Task: estimate the TASK result for CaWSe2O2 [I41] (remark: doubtful).
Answer: reciprocal of the direction-averaged inverse hole effective mass 1.570 m_0

Task: estimate the LDA result for monoclinic ordered VI0.75Br1.25 [No. 8] (remark: not the ground state; doubtful).
Answer: reciprocal of the direction-averaged inverse hole effective mass 2.484 m_0

Q: What does SG4 give for hexagonal Ba3Ca3Sr2Ta4O18 [No. 174] (remark: doubtful)?
A: The reciprocal of the direction-averaged inverse hole effective mass is 4.321 m_0.

Task: estimate the HISS result for monoclinic ordered Cd0.75Zn0.25Te [No. 6].
Answer: reciprocal of the direction-averaged inverse hole effective mass 0.293 m_0